DFT results

Q: What does r2SCAN give for the (10-1) surface of X2-Lu2SiO5 (space group C2/c)?
A: The surface energy per unit area is 1.1 J m⁻².